DFT results

We ran TASK on r2SCAN geometries on heavily Te-doped Si3Ge (P-4m2) with 1.04% substitution on the Si sublattice (3.8×10²⁰ cm⁻³) (chemically ordered alloy, neutral supercell dopants, site coordinated by 2 Si + 2 Ge, host r2SCAN lattice constants, mm2 site symmetry, SOC neglected) (remark: the same calculation in HSE06 missed its lab check; another form is close in energy, and other methods may prefer it) and found that its optical effective mass of the undoped host in the rigid-band approximation at the same electron concentration is 0.433 m_e and its unscreened plasmon energy of the undoped host at matched electron density in the rigid-band approximation (RBA) is 1.55 eV.